amorphous SiO_x (x = 1.75) in a supercell of composition Si40O70, reaction Si-Si + HBr → Si-Br + H-Si of one molecule with one Si-Si bond, one bond selected for low TS energy, r = 2.37 Å, CN(attacked Si) = 3 O + 1 Si, CN(leaving Si) = 3 O + 1 Si, angles to the bond at the leaving atom 107°, 110° and 112° / rev-vdW-DF2 on r²SCAN+rVV10 geometries (remark: the same calculation in r2SCAN+rVV10 missed its lab check on reaction energies; the glass is a bond-switching model) / ΔEr with respect to the isolated gas molecule and the empty glass host (exothermic if < 0): -0.67 eV